Calculated properties

Crystal, Space group, Theory, Result
UO2(IO3)2, No. 14, r2SCAN meta-GGA, stiffness matrix element C44 42.9 GPa; stiffness matrix element C55 9.4 GPa; stiffness matrix element C66 32.1 GPa; stiffness matrix element C15 -3.9 GPa; stiffness matrix element C25 -7.5 GPa; stiffness matrix element C35 0.0 GPa
BaCl2·2H2O, No. 14, r2SCAN meta-GGA, stiffness matrix element C44 11.2 GPa; stiffness matrix element C55 18.8 GPa; stiffness matrix element C66 13.2 GPa; stiffness matrix element C15 5.6 GPa; stiffness matrix element C25 -0.3 GPa; stiffness matrix element C35 -4.2 GPa
La2Co2Zn3, No. 12, r2SCAN meta-GGA, stiffness matrix element C46 3.4 GPa
C8H6Br2Cl2CuN4, No. 14, r²SCAN+rVV10, stiffness matrix element C11 18.6 GPa; stiffness matrix element C12 6.6 GPa; stiffness matrix element C13 8.2 GPa; stiffness matrix element C22 49.9 GPa; stiffness matrix element C23 15.5 GPa; stiffness matrix element C33 26.3 GPa